Computed values

- low-density amorphous InGaZnO4 (5.53 g/cm³), O atom (bonded to 1 In, 1 Ga and 2 Zn; 3.31 Å from the defect) at an O vacancy holding two H (charge 0; as two H on metals; the missing O was bonded to 3 In and 1 Ga; nearest metals Ga at 1.9 Å, In at 2.3 Å, In at 2.4 Å, In at 2.8 Å and In at 3.6 Å): DFT (r2SCAN) (remark: not checked against measurements; a learned potential made the glass; includes a lasting rearrangement of the glass; with the core hole its sign may differ) initial-state O 1s core-level shift (CLS) from the mean O binding energy in the defect-free film -0.04 eV, initial-state chemical shift of the O 1s XPS binding energy from the same atom's defect-free value 0.09 eV